First-principles data

ThCo₉Si₂ [I4₁/amd]; DFT-r2SCAN; mean Bader charge (Th) 1.80 e; mean Bader charge (Co) -0.23 e; mean Bader charge (Si) 0.11 e